Calculated properties

Crystal; System; Functional; Remark; Change in adsorption energy from the clean surface (positive if weaker) [eV]
CHOH(ads) on Ru(101̄5) with an initial acetylacetonate coverage of 1.8 per nm²; 1.69 nm² cell, acac: acetylacetonate; rev-vdW-DF2; "this method missed its lab check on clean surfaces; the clean surface's cell may differ in width"; -0.05
(CH₃)₂NNH₂ on EtCp-precovered Rh(111) (1.9 EtCp/nm²); 1.57 nm² surface supercell; r²SCAN+rVV10//rev-vdW-DF2; "the same calculation in rev-vdW-DF2 missed its lab check on clean surfaces; the slab's lower magnetic state isn't used; the clean surface's cell may differ in width"; 0.63
I* on Ir(111) in the presence of 2.5 adsorbed Me-amd per nm²; 1.61 nm² cell, Me-amd: N,N'-dimethylacetamidinate; r²SCAN+rVV10//rev-vdW-DF2; "the same calculation in rev-vdW-DF2 missed its lab check on clean surfaces; the clean surface's cell may differ in width"; 0.18